Calculated properties

formula; case; theory; remark; result
thermal ALD of Al3Ti on Al-terminated Al3Ti(110) from TiF4, then Al(N(CH3)2)3, then H2; doses: 10 Pa for 2 s then 100 Pa for 10 s then 100 Pa for 10 s, with 5 s purges; a mean-field microkinetic model on rev-vdW-DF2 (worse than guessing on published processes); "this model missed its lab check; saturation is unsure, as dense layers rebuild the surface; self-limited growth, with solid TiC favoured; the outcome rests on a by-product's vapour pressure, which is very unsure"; "net Al loading per cycle at T = 300 °C 2.5 atoms/nm²; net Ti loading per cycle at T = 300 °C 0.84 atoms/nm²"
thermal ALD of CuAl2 on Al/Cu-terminated θ-CuAl2(101) from Cu(hfac)(vtms), then Al(C2H5)3; doses: 10 Pa for 2 s then 100 Pa for 10 s, with 5 s purges, hfac: hexafluoroacetylacetonate, vtms: vinyltrimethylsilane, SiC5H12; a mean-field microkinetic model on RPBE//rev-vdW-DF2 (worse than guessing on published processes); "this model missed its lab check; the precursor already loosens a ligand as it lands; the model has no sink for the precursor's carbon, so any that stays limits growth; saturation is unsure, as dense layers rebuild the surface; the cycles deposit an excess of the co-reactant's metal, with solid Al2O3 favoured; the co-reactant alone keeps depositing its own metal; not yet steady"; "net Al loading per cycle at T = 400 °C 4.3 atoms/nm²; net Cu loading per cycle at T = 400 °C 0.018 atoms/nm²"
thermal ALD of NiAl on Al-terminated NiAl(100) from Ni(tmeda)Cl2, then Al(C2H5)3; doses: 10 Pa for 2 s then 100 Pa for 10 s, with 5 s purges, tmeda: tetramethylethylenediamine; a mean-field microkinetic model on optB88-vdW//rev-vdW-DF2 (worse than guessing on published processes); "this model missed its lab check; growth from the precursor alone may be false; the precursor already loosens a ligand as it lands; the model has no sink for the precursor's carbon, so any that stays limits growth; growth, off the film's composition, with solid C favoured; the amount may depend on the film's assumed reach; the co-reactant alone keeps depositing its own metal; not yet steady"; "net Al loading per cycle at T = 200 °C 18 atoms/nm²; net Ni loading per cycle at T = 200 °C 12 atoms/nm²"
thermal ALD of ZrAl3 on Al-terminated D023-ZrAl3(110) from Zr(N(CH3)2)3Cp, then Al(CH3)3, then H2; doses: 10 Pa for 2 s then 100 Pa for 10 s then 100 Pa for 10 s, with 5 s purges; a mean-field microkinetic model on optB88-vdW//rev-vdW-DF2 (worse than guessing on published processes); "this model missed its lab check; the model has no sink for the precursor's carbon, so any that stays limits growth; the cycles deposit an excess of the co-reactant's metal, with solid C favoured; the co-reactant alone keeps depositing its own metal"; "net Al loading per cycle at T = 400 °C 1.1 atoms/nm²; net Zr loading per cycle at T = 400 °C 0.019 atoms/nm²"
thermal ALD of CuAl on Al/Cu-terminated η2-CuAl(001) (axes b < c < a) from Cu(acac)2, then AlH3(N(CH3)3); doses: 10 Pa for 2 s then 100 Pa for 10 s, with 5 s purges, acac: acetylacetonate; a mean-field microkinetic model on rev-vdW-DF2 (worse than guessing on published processes); "this model missed its lab check; growth from the precursor alone may be false; the precursor already loosens a ligand as it lands; the model has no sink for the precursor's carbon, so any that stays limits growth; saturation is unsure, as dense layers rebuild the surface; by-products leave only because the model's crowding weakens their binding; the cycles deposit an excess of the co-reactant's metal, off the film's composition, with solid Al2O3 favoured; the co-reactant alone keeps depositing its own metal"; "net Al loading per cycle at T = 400 °C 1.1e+07 atoms/nm²; net Cu loading per cycle at T = 400 °C 2.7 atoms/nm²"
thermal ALD of Ni2Al3 on Al-terminated Ni2Al3(10-11) from Ni(CH2CHCH2)Cp, then Al(CH3)3, then H2; doses: 10 Pa for 2 s then 100 Pa for 10 s then 100 Pa for 10 s, with 5 s purges; a mean-field microkinetic model on r²SCAN+rVV10//rev-vdW-DF2 (worse than guessing on published processes); "this model missed its lab check; growth from the precursor alone may be false; the model has no sink for the precursor's carbon, so any that stays limits growth; no growth of Ni2Al3, with solid C favoured; that may be false, as this functional puts deposition too far uphill; the co-reactant alone keeps depositing its own metal"; "net Al loading per cycle at T = 300 °C 0.78 atoms/nm²; net Ni loading per cycle at T = 300 °C 0.00 atoms/nm²"
thermal ALD of RuAl on Al/Ru-terminated RuAl(110) from Ru(dmbd)(CO)3, then Al(C2H5)3; doses: 10 Pa for 2 s then 100 Pa for 10 s, with 5 s purges, dmbd: 2,3-dimethylbutadiene; a mean-field microkinetic model on optB88-vdW//rev-vdW-DF2 (worse than guessing on published processes); "this model missed its lab check; the model has no sink for the precursor's carbon, so any that stays limits growth; no growth of RuAl, with solid Al2O3 favoured; that may be false, as this functional puts deposition too far uphill; not yet steady"; "net Al loading per cycle at T = 100 °C 0.018 atoms/nm²; net Ru loading per cycle at T = 100 °C 0.00 atoms/nm²"
thermal ALD of RhAl on Al/Rh-terminated RhAl(110) from RhCp(CO)2, then Al(CH3)3; doses: 10 Pa for 2 s then 100 Pa for 10 s, with 5 s purges; a mean-field microkinetic model on rev-vdW-DF2 (worse than guessing on published processes); "this model missed its lab check; the model has no sink for the precursor's carbon, so any that stays limits growth; no growth of RhAl; that may be false, as this functional puts deposition too far uphill"; "net Al loading per cycle at T = 100 °C 0.00 atoms/nm²; net Rh loading per cycle at T = 100 °C 0.012 atoms/nm²"
thermal atomic layer deposition of Al₃Ta on the Al-terminated Al₃Ta(110) surface using TaCp(CO)4 followed by AlH(CH₃)₂; doses: 10 Pa for 2 s then 100 Pa for 10 s, with 5 s purges; a mean-field microkinetic model on r²SCAN+rVV10//rev-vdW-DF2 (worse than guessing on published processes); "this model missed its lab check; the model has no sink for the precursor's carbon, so any that stays limits growth; the cycles deposit an excess of the co-reactant's metal, with solid Al4C3 favoured; the co-reactant alone keeps depositing its own metal"; net Al loading per cycle at T = 400 °C 4600 atoms/nm²